Compound, System, Functional, Remark, Reaction energy of ligand uptake [eV]
(0001) facet of LaF3, "reaction La* + F* + H2(g) → LaH* + HF(g) at a top La atom (originally bonded to 9 F), simulation cell with a 1.33 nm² cross-section parallel to the surface", r2SCAN+rVV10, not checked against measurements, 2.30